Computed values

Q: What does r2SCAN give for Hf on Al's site in V2AlC [P63/mmc]?
A: The magnetic moment on the Hf atom is 0 Bohr magnetons, the Ω$_{rel}$ is 6.9 Å3, the minimum Hf-V distance is 2.78 angstrom and the minimum Hf-Al distance is 2.91 angstrom.